DFT results

Compound	System	Functional	Remark	Binding energy E_b of the iridium 4f7/2 level with respect to the Fermi energy after calibration to one experimental line [eV]	Ir 4f7/2 BE shift from the substrate signal [eV]	Initial-state component of the Ir 4f7/2 binding energy shift with respect to the substrate line [eV]	Final-state relaxation term in BE(Ir 4f7/2) − BE(substrate Ir 4f7/2) [eV]
clean (111) surface of iridium	surface Ir atom (bonded to 9 Ir, and to Cl and Mo of the adsorbate; 0.1 Å above the adsorbate-free surface's top heavy atom) beside intact adsorbed MoO2Cl2, coverage 0.98 × 10¹⁴ cm⁻²	r2SCAN ΔSCF on r2SCAN+rVV10 geometries	its lab check passed, but had no case like this; partly dissociated, with a bond stretched by over 18%; at best metastable, as a reacted form is lower	60.53	-0.28	-0.32	0.04